r2SCAN+rVV10, harmonic predicts that NaK7Se3 (P63mc, hexagonal) (element: K) has a r2SCAN frequency of the lowest optical mode at Γ (negative values denote imaginary frequencies) of 35 cm-1, a largest vibrational wavenumber at the Brillouin-zone centre (r2SCAN, LO shift omitted) of 175 cm-1, a minimum r2SCAN phonon frequency at cell-doubling zone-boundary points (negative if imaginary) of 22 cm-1, a r²SCAN minimum phonon frequency (negative if imaginary, otherwise set to 0) of 0 cm-1, a phonon cutoff frequency from r2SCAN of 176 cm-1 and an avg. phonon freq. (DFT, r2SCAN) of 95 cm-1.